According to HSE, a neutral palladium-site vacancy (VPd) (10-fold site) in Ca2Pd6Ge3 (P31m, #157) (33-atom supercell, referenced to the pure elements) (remark: doubtful: it includes the strain energy of another functional's geometry) has a ΔEf of 1.6 eV.
At the optB88-vdW level, neutral platinum on the palladium site (PtPd) in PtPdS4 (P21/c, #14) (24-atom supercell, referenced to the pure elements) (remark: doubtful: it includes the strain energy of another functional's geometry) shows a ΔEf of 0.0 eV.
At the r²SCAN level, a neutral uranium-site vacancy (VU) in Rb2UO4 (I4/mmm, #139) (35-atom supercell, referenced to the pure elements) (remark: doubtful: it includes the strain energy of another functional's geometry) shows a ΔEf of 21.5 eV.
According to GGA-PBEsol, neutral silver on the rhodium site (AgRh) in AgRhF4 (P21/c, #14) (24-atom supercell, referenced to the pure elements) (remark: doubtful) has a ΔEf of 0.9 eV.
At the GGA-PBEsol level, a neutral Se vacancy (next to 2 Mg, 3 Na and 1 Zr) in Na2MgZrSe4 (P2/m) (32-atom cell, from the pure elements) shows a ΔEf of 2.8 eV.
According to MACE-MPA-0 (machine-learned potential), neutral aluminum on the gallium site (AlGa) (site 2 of 4) in Ga4Al2As5Sb (P1, #1) (24-atom supercell, referenced to the pure elements) has a ΔEf of -0.3 eV.
According to LDA, a neutral Se vacancy (site 4 of 5) in a sheet of Ga6Se5S (36-atom cell, from the pure elements) (remark: doubtful: it includes the strain energy of another functional's geometry) has a ΔEf of 2.9 eV.
According to SevenNet-l3i5 (machine-learned potential), neutral palladium on the bromine site (PdBr) in Rb2PdBr4Cl2 (I4/mmm, #139) (36-atom supercell, referenced to the pure elements) has a ΔEf of -0.3 eV.